Simulation summary

isolated neutral I–Lu atom pair, lowest-lying electronic state obtained by scalar-relativistic r²SCAN => highest occupied orbital eigenvalue εH at 0.4 Å -2.51 eV, highest occupied orbital eigenvalue εH at 0.45 Å -3.93 eV, highest occupied orbital eigenvalue εH at 0.5 Å -3.81 eV, highest occupied orbital eigenvalue εH at 0.6 Å -5.61 eV, highest occupied orbital eigenvalue εH at 0.7 Å -5.75 eV, highest occupied orbital eigenvalue εH at 0.8 Å -4.83 eV
isomerization of the cyclic adsorbate cyclo[C(C)CCHC(CC)CHCH]* to ring-opened CCHC(CC)CHCHCC* on Ru(0001) by optB88-vdW//rev-vdW-DF2 (remark: not checked against measurements) => reaction energy with each species adsorbed separately -0.12 eV
an O vacancy in amorphous Ga-Zn oxide (Ga:Zn = 1:2), 156-atom sample no. 3, Fermi level at the conduction band minimum, against ½O2 by r²SCAN (remark: a learned potential made the glass; not checked against measurements) => ΔEf of the most stable configuration among the sites, q = +2 3.08 eV, ΔEf of the most stable configuration among the sites, q = 0 2.83 eV
HfCl4 adsorbed on fluorinated anatase TiO2(001), with 4.7 terminal F per nm², molecular adsorption, coverage 0.78 nm⁻² by r²SCAN+rVV10 (remark: the real surface's reconstruction is left out) => adsorbate net charge from Bader analysis 0.14 e, shift in the local vacuum level above the surface upon adsorption 0.08 eV
HfSiO4 (I4_1/amd), point defect B_{Si} by DD-RSH-CAM (remark: this method missed its lab check on levels) => zero-phonon line for electron capture in charge state 0 6.35 eV, E_rel (e⁻ capture at q = 0) 1.73 eV, average phonon energy for electron capture in charge state 0 73 meV, lower limit of the Huang-Rhys parameter for electron capture at q = 0 23.7, classical barrier height Eb for radiationless electron capture at defect charge 0 3.07 eV, free-to-bound emission peak (radiative electron capture, initial q = 0) 4.62 eV
the reaction CH3C* → CH2C* + H* on Ni-terminated δ-Ni2Si(100) (axes b < a < c) by optB88-vdW//rev-vdW-DF2 (remark: not checked against measurements) => reaction energy with each species adsorbed separately 0.08 eV
H/Ge(110) (H-capped everywhere but the reacting site), band of the bend of GeH bonded to three Ge (6 modes per cell) at the reacting site after the step Si2H6(g) → Si2H5* + H* (at two bonded surface atoms (bare Ge and bare Ge)), slab model with a cell area of 1.4 nm² by GGA-PBEsol (remark: the product may have lower forms) => intensity-weighted mean harmonic frequency 542 cm-1
Co(0001) (clean surface), ordered monolayer of the carboxylic acid C9H18O2 (R-COOH → RCOO* + ½ H2, R = octyl), Γ = 3.81 molecules nm⁻², 1/cell by r²SCAN+rVV10 on rev-vdW-DF2 geometries (remark: not checked against measurements; uncertain by about 0.2 μB) => adsorbate-induced shift in the spin moment of the FM slab 0.4 μB per molecule
gas-phase reaction [Sc(nPr)3]2 → 2 Sc(nPr)3 by a collision-limit estimate on ωB97M(2)//PBE0-D3(BJ) (remark: not checked against measurements) => upper bound on log10(k∞/s⁻¹) at 200 °C -3.2, upper bound on log10(k∞/s⁻¹) at 300 °C 0.8, upper bound on log10(k∞/s⁻¹) at 400 °C 3.5
isolated neutral La–Lu atom pair, head-on impact, CM-frame energies, lowest electronic state obtained by scalar-relativistic PBE0 (remark: not checked against measurements) => apsis of the collision at 1 eV 2.132 Å, apsis of the collision at 3 eV 2.012 Å, apsis of the collision at 10 eV 1.797 Å, apsis of the collision at 30 eV 1.540 Å, apsis of the collision at 100 eV 1.250 Å, apsis of the collision at 300 eV 0.995 Å
anatase-type TiO2, (001) film strained 50% of the way to the lattice of LaNiO3, space group I41/amd, the ideal anatase cell's axes a ≤ b, single domain at 0 K and fixed strain by r²SCAN+rVV10 with PBEsol's Born charges and ε∞ (remark: this method missed its lab check) => isotropic average of the static dielectric tensor 51.6, static εr perpendicular to the film surface 27.6, total (electronic + ionic) dielectric constant along a 63.6, static κ along the b axis 63.6, static permittivity parallel to the c axis 27.6
amorphous gallium-zinc oxide (5:1 Ga:Zn), O atom (neighbours Ga at 1.87 Å (which has 4 O), Ga at 1.91 Å (4 O), Ga at 1.93 Å (4 O); 1.81 Å from the defect) at an O vacancy (charge +2; the missing O was bonded to 2 Ga and 2 Zn; nearest metals Ga at 2.2 Å, Ga at 2.4 Å, Zn at 2.5 Å, Zn at 2.7 Å and Ga at 3.0 Å) by HSE06 ΔSCF on r²SCAN geometries (remark: not checked against measurements; a learned potential made the glass; includes a lasting rearrangement of the glass; without the cell's charged background, about 0.2 eV higher per unit of positive charge) => O 1s chemical shift in binding energy, referenced to the average of all O sites in the defect-free film 1.72 eV